Computed values

When a Fe atom occupying an As lattice site in orthorhombic Cu3AsS4 (1 in 4) is calculated with r2SCAN meta-GGA, the mean density of states in a window of roughly ±0.4 eV centred on E_F is 0.346 states/eV per atom, the spin polarisation near the Fermi level is 26.54 %, the total spin moment per cell is 3.125 μ_B and the maximum atom-resolved spin moment is 3.352 μ_B.
When Ti4Fe (space group I4/m) is calculated with DFT (PBEsol), the single-crystal elastic constant C33 is 240.3 GPa, the single-crystal elastic constant C44 is 48.41 GPa, the Poisson's ratio (Voigt–Reuss–Hill average) is 0.328, the v_L (polycrystal) is 6.165 km/s, the transverse acoustic velocity v_T in polycrystalline form is 3.119 km/s and the Debye temperature from elastic wave velocities is 423.7 K.
We ran DFT-LDA on the (100) face of UIr2Ge2 (space group P4/nmm) (4.1 Å film) (remark: not the ground state) and found that its work function φ is 3.93 eV.
When a neutral Fe-on-Co antisite defect in FeCoNi2 (space group P4/mmm) (32-atom cell) is calculated with DFT (PBEsol), the mean density of states in a window of roughly ±0.4 eV centred on E_F is 0.832 states/eV per atom, the spin polarisation near the Fermi level is -43.06 %, the total spin moment per cell is 45.23 μ_B and the maximum atom-resolved spin moment is 2.727 μ_B.
When the neutral O interstitial in SrInBi2 (space group P4/mmm) (32-atom cell, from the pure elements) is calculated with GAM (remark: doubtful: it includes the strain energy of another functional's geometry), the ΔE_f is -0.62 eV.
We ran DFT (PBEsol) on CdCoOS (space group P4/nmm) and found that its formation energy per atom is -0.51 eV per atom.
When VPt12Pd3 (space group P4/mmm) is calculated with rev-vdW-DF2, the mean density of states in a window of roughly ±0.4 eV centred on E_F is 1.363 states/eV per atom.
When a (100) film of Y8Ag2Ga (about 8 Å thick (on the ordered crystal's own axes), with Cu for the outermost Ag) is calculated with r2SCAN meta-GGA, the calculated bandgap energy is 0.00 eV.
When the (11-20) face of MgZn3SSe3 (space group P3m1) (7.9 Å film) is calculated with r²SCAN+SOC (remark: doubtful: it includes the strain energy of another functional's geometry), the γ_surf is 0.39 J/m2.
When LaRuNAs (space group P4/nmm) is calculated with DFT (PBEsol), the formation energy per atom is -0.89 eV per atom.
We ran HSE06 hybrid DFT on Sr2SnRuO6 (space group C2/m) and found that its total magnetic moment per atom is 0.20 μB/atom.
When Hf5Se6Te4 (space group Cm) is calculated with r²SCAN+D3(BJ), the formation energy per atom is -1.31 eV per atom.
When In substituting for Au in Ba2AuAg3Sn4 (space group P-4m2) (1 in 4) is calculated with HSEsol, the mean density of states in a window of roughly ±0.4 eV centred on E_F is 0.377 states/eV per atom.
When the (11-20) face of BaOsCoO6 (space group P312) (5.1 Å film) is calculated with HSE06 hybrid DFT, the calculated bandgap energy is 2.13 eV.
We ran DFT (PBEsol) on Ti2WSi2 (space group P4/mbm) and found that its mean density of states in a window of roughly ±0.2 eV centred on E_F is 0.403 states/eV per atom, its Hill-averaged shear modulus G_H is 126.2 GPa, its E_VRH is 310.8 GPa, its single-crystal elastic constant C11 is 387.3 GPa, its single-crystal elastic constant C12 is 141.3 GPa and its single-crystal elastic constant C13 is 117.9 GPa.
When MnSn4Te4Se (space group I4) is calculated with MACE-MPA-0 (machine-learned potential), the Hill-averaged shear modulus G_H is 17.75 GPa, the E_VRH is 46.05 GPa, the single-crystal elastic constant C11 is 87.94 GPa, the single-crystal elastic constant C12 is 25.96 GPa, the single-crystal elastic constant C13 is 13.13 GPa and the single-crystal elastic constant C33 is 66.35 GPa.
We ran r2SCAN meta-GGA on a Hf atom occupying a Sc lattice site (8-fold site) in Sc4Pt2PdAg (space group R-3m) (1 in 16) and found that its mean density of states in a window of roughly ±0.4 eV centred on E_F is 0.657 states/eV per atom.
When Pd substituting for Te (3-fold site) in β-As2Te3 (space group R-3m) (1 in 21) is calculated with r²SCAN+rVV10, the substitution energy E_sub is 0.21 eV.
When Au6AgSn8 (space group R-3) is calculated with rev-vdW-DF2, the mean density of states in a window of roughly ±0.4 eV centred on E_F is 0.400 states/eV per atom.
When the (100) face of ScTiTaO6 (space group P4_2nm) (4.7 Å film) is calculated with LDA+U (remark: doubtful: it includes the strain energy of another functional's geometry), the γ_surf is 1.37 J/m2.
When a neutral In-on-Au antisite defect (next to 4 Ag and 4 In) in Au3Ag2In4 (space group P3m1) (36-atom cell) is calculated with r2SCAN meta-GGA, the average outward breathing displacement of the defect's nearest neighbours is 0.096 Å and the maximum host-atom displacement is 0.190 Å.
We ran r2SCAN meta-GGA on a P atom occupying an O lattice site in IrO2 (space group Pa-3) (1 in 16) and found that its unit cell dimension a is 4.966 Å, its mean dopant-site bond length (CN = 3) is 2.047 Å and its lattice volume change on a per-atom basis is 3.745 %.
When Pb3Se2Te (space group C2/m) is calculated with DFT (PBEsol), the V/N is 30.0 Å3/atom.
We ran PET-MAD-S 1.6 (machine-learned potential) on V3SiC (space group Cmcm) and found that its formation energy per atom is -0.64 eV per atom.